α-Al2O3, complex formed by carbon substituting for oxygen and an oxygen-site vacancy, charge +1, spin 1/2, about C1 symmetry, nucleus: Al with 5 O at 1.88 to 2.02 Å and 1 C at 1.99 Å, 1.99 Å from the atom with the most spin | r2SCAN on HSE06 geometries | ²⁷Al quadrupolar coupling constant -6.67 MHz | site spin magnetisation (Voronoi-cell integration) 0.029 electrons
wurtzite AlN in P63mc, complex formed by oxygen substituting for nitrogen and an aluminum-site vacancy, charge 0, spin 1, about Cs symmetry, nucleus: Al with 4 N at 1.87 to 1.89 Å, 1.87 Å from the atom with the most spin, mean of 2 alike, the higher in isotropic coupling's size of 2 such | HSE06 hybrid DFT | ²⁷Al quadrupolar coupling constant 2.60 MHz | quadrupole asymmetry parameter 0.78 | site spin magnetisation (Voronoi-cell integration) 0.000 electrons | spin-up minus spin-down s occupation in the atom's PAW sphere -0.003 electrons | atomic p spin population ρ_p (PAW sphere) -0.005 electrons | N_d↑ − N_d↓ in the atom's PAW sphere 0.004 electrons